formula & space group & system & functional & remark & result \\
\hline
bare GaN(10-10) & - & surface Ga atom (bonded to 3 N, and to Cl of the adsorbate; 0.1 Å below the adsorbate-free surface's top heavy atom; one of 2 alike) beside intact adsorbed TiCl4, coverage 1.01 per nm² & r2SCAN on r2SCAN+rVV10 geometries & partly dissociated, with a bond stretched by over 18% & ground-state q$_{Bader}$(Ga) 1.60 e; Bader charge on core-ionised Ga, counting the hole's positive charge 1.89 e \\
zinc-blende GaAs & F$\bar{4}$3m, #216 & Ag$_\text{Ga}$, charge -2, atom: Ga with 4 As at 2.40 to 2.47 Å, 4.0 Å from the defect & r2SCAN & - & Ga Bader charge q (ground state) 0.66 e; Bader charge difference Δq of Ga (defective minus pristine crystal) -0.01 e \\
monoclinic ZrO2 & P21/c & Ga on Zr's site next to a vacancy of O, charge -3, on the O site with 3 Zr at 2.05 to 2.16 Å, atom: Ga with 2 O at 1.89 to 2.46 Å and 1 Zr at 2.75 Å, part of the defect & r2SCAN & - & Ga Bader charge q (ground state) 0.35 e \\